{"compound": "AlBN2(11-20) surface", "space_group": "P3m1", "system": "7.1 Å thick film", "method": "r²SCAN", "electron affinity χ [eV]": 2.2}
{"compound": "ScGaN2", "space_group": "R-3m", "system": "(10-10) surface, 5.4 Å film", "method": "GGA-PBEsol", "ionization potential (IP) [eV]": 3.6}
{"compound": "Fe2CoPt3Ni2", "space_group": "R3m", "method": "EAM (force field)", "c44 [GPa]": 50.74, "max. Γ phonon freq. (computed cell) [cm-1]": 286.3}
{"compound": "ordered Sn0.125Si0.375Ge0.5", "space_group": "Pmm2", "system": "neutral Sn antisite on the Ge site (next to 2 Si and 2 Sn), 32-atom cell, chemical potentials of the pure elements", "method": "r2SCAN+rVV10", "remark": "doubtful: it includes the strain energy of another functional's geometry", "formation energy [eV]": 0.5}
{"compound": "TiP-type ZrAs", "space_group": "P6_3/mmc", "system": "neutral As monovacancy (site 2 of 2), supercell of 32 atoms, under arsenic-rich conditions", "method": "LDA", "remark": "doubtful: it includes the strain energy of another functional's geometry", "formation energy [eV]": 4.0}
{"compound": "C11b WSi2", "system": "Al at the Si position, substituted fraction x = 1/18", "method": "revPBE", "substitutional energy [eV]": 0.1}
{"compound": "ZrTa2C3", "space_group": "Pmmn", "system": "N substituting for C (next to 2 Ta and 4 Zr), 16.7% N", "method": "r²SCAN", "DOS within ~0.4 eV of EF [states/eV per atom]": 0.279}
{"compound": "NiPdPt4Ge3", "space_group": "Pm", "method": "SevenNet-l3i5 (machine-learned potential)", "Hill-averaged shear modulus GH [GPa]": 19.00, "E_Hill [GPa]": 54.87, "max. Γ phonon freq. (computed cell) [cm-1]": 253.0}